First-principles data

| Compound | Space group | System | Functional | Remark | Result | experiment |
|---|---|---|---|---|---|---|
| NaGa4 | I4/mmm | (100) surface, 6.3 Å film | DFT (PBEsol) | - | electron work function 3.87 eV | - |
| Ag9InSnSb | P4mm | neutral missing Ag atom (v_{Ag}) (next to 8 Ag, 2 In and 2 Sn), 24-atom cell, μ_i = μ_i(pure element) | DFT (PBE) | doubtful | defect formation energy 0.48 eV | - |
| ordered HfS0.5Se1.5 | P-3m1 | Bi-for-S substitution (Bi_{S}), site fraction 1/6 | r2SCAN meta-GGA | doubtful: it includes the strain energy of another functional's geometry | substitution energy E_sub 3.73 eV | - |
| BiSbTe3 | R3m | nanosheet, 2-layer | PBE0@PBE | - | computed smallest valence-to-conduction band gap at the same k-point 1.176 eV | - |
| HfPtSi | Pnma | neutral Hf vacancy, 24-atom cell, from the pure elements | PET-MAD-S 1.6 (machine-learned potential) | - | defect formation energy 3.49 eV | - |
| ordered CdS0.5Te0.5 | R3m | neutral interstitial Te (Te_{i}), 28-atom cell, μ_i = μ_i(pure element) | PBE+D4 | - | defect formation energy 1.51 eV | - |
| Bi2Te2S | R-3m | sheet, 3 layers | r2SCAN+D4 | - | VBM depth below vacuum 5.14 eV | - |
| (110) zincblende SiC surface | - | H-capped slab of thickness 7.7 Å | DFT-LDA | - | VBM depth below vacuum 5.28 eV | - |
| ordered Si0.5Ge0.5 | R-3m | - | HSE06@PBE | - | computed width of the largest electronic gap close to E_F 0.964 eV; computed energy separation between the highest filled and lowest empty states 0.964 eV | Si0.5Ge0.5 (alloy, amorphous): optical gap = 1.45 eV (film, hydrogenated a-Si,Ge:H, about 50 at.% Ge, glow discharge, Tauc plot) |
| AgCuIn4 | I422 | - | DFT (PBEsol) | - | density of states within about 0.2 eV of the Fermi energy 0.386 states/eV per atom | - |
| ordered MoSe0.5Te1.5 | P21/m | neutral missing Se atom (v_{Se}), 24 atoms/cell | rev-vdW-DF2 | - | density of states within about 0.4 eV of the Fermi energy 0.443 states/eV per atom | - |
| ordered Hf0.5Zr0.5N | P-6m2 | - | DFT (PBE) | - | compression modulus 255 GPa | - |
| rokühnite (H4FeO2Cl2) | - | neutral missing H atom (v_{H}), 36-atom cell, μ_i = μ_i(pure element) | DFT (PBE) | - | defect formation energy 0.73 eV | - |
| Mg3P2 | Ia-3 | - | DFT-LDA | - | E_form -0.69 eV per atom | formation enthalpy = -466 kJ/mol (cubic) |
| GaTe | - | sheet | DFT (PBEsol) | - | VBM depth below vacuum 5.34 eV | - |
| 2H-InSe | P63/mmc | neutral O interstitial (O_{i}), -4.5% biaxial (0001) strain, 32-atom supercell, In-rich conditions | PBE+D4 | doubtful: it includes the strain energy of another functional's geometry | defect formation energy -0.27 eV | - |
| LuYAl2O6 | Imm2 | neutral Lu vacancy, 40-atom cell | B3LYP | - | computed width of the largest electronic gap close to E_F 5.088 eV; computed energy separation between the highest filled and lowest empty states 0.834 eV; net μ_spin per cell 3 μB; largest local magnetic moment (spin contribution) 0.666 μB | - |
| α-LiGaO2 | R-3m | (11-20) surface, 7.3 Å film | DFT (PBE) | doubtful: it includes the strain energy of another functional's geometry | E_surf 1.46 J m⁻² | - |
| TaW3Se4Te4 | P3m1 | - | r2SCAN+rVV10 | - | unit-cell edge length a 3.456 angstrom; c lattice constant 27.26 angstrom | - |
| In5GaP4As2 | P1 | - | DFT (PBEsol) | - | unit-cell edge length a 4.158 angstrom; b 7.197 angstrom; c lattice constant 10.98 angstrom | - |
| ordered In0.4Ga0.2Al0.4As | Cm | - | DFT (PBEsol) | - | unit-cell edge length a 7.149 angstrom; b 4.128 angstrom; c lattice constant 17.07 angstrom | - |
| ordered YTa0.5Nb0.5O4 | P2 | neutral missing Y atom (v_{Y}) (site 1 of 2), 24-atom cell, μ_i = μ_i(pure element) | PET-OMat-S (machine-learned potential) | - | defect formation energy 14.19 eV | - |
| VCo3 | I4/mmm | (100) surface, 6.9 Å film | DFT (PBEsol) | doubtful | electron work function 4.65 eV | - |
| (11-20) AuAg surface | R-3m | 4.4 Å thick layer | WC | doubtful: it includes the strain energy of another functional's geometry | E_surf 1.20 J m⁻² | - |